Q: What does r2SCAN+rVV10 give for one Pd adatom at the A step of Ag(111), the step with a square microfacet?
A: The first-neighbor distance to Ag at the foot of the step is 2.66 Å, the net Bader charge at the bottom of the step is -0.21 e and the absolute value of the Hirshfeld magnetic moment at the step's foot is 0.00 μ_B.